First-principles data

Compound & System & Functional & Remark & Result \\
\hline
amorphous SiCN:H with a hydrogen content of 39 at.% (simulation cell Si$_{36}$N$_{22}$C$_{28}$H$_{54}$) & reaction Si-C + HF → Si-F + H-C of one molecule with one Si-C bond, one bond chosen for a low TS, 1.92 Å long, coordination 2 N + 2 C at the attacked Si and 1 H + 3 Si at the leaving C, angles to the bond at that C 93°, 102°, 146° & r2SCAN+rVV10 & the glass is a bond-switching model & zero-point correction ΔE$_{ZPE}$ for the intact molecule adjacent to the bond before reaction (vs. isolated molecule and pristine glass) 0.05 eV; ZPE correction to the TS energy (relative to the gas-phase molecule and the empty glass) -0.05 eV; ZPE correction to the reaction energy (from the gas-phase molecule and pristine glass) 0.14 eV \\
porous OSG (SiCOH) network of composition Si$_{27}$C$_{18}$O$_{45}$H$_{54}$ with three Si atoms for every two methyl groups & reaction Si-O + HBr → Si-Br + H-O of one molecule with one Si-O bond, one site picked for a low-lying TS, d(Si–O) = 1.64 Å, ∠Si–O–Si = 133°, attacked Si bound to 3 O + 1 C, leaving O to 2 Si & r2SCAN+rVV10 & the glass is a bond-switching model & zero-point correction ΔE$_{ZPE}$ for the intact molecule adjacent to the bond before reaction (vs. isolated molecule and pristine glass) 0.05 eV; ZPE correction to the reaction energy (from the gas-phase molecule and pristine glass) 0.12 eV \\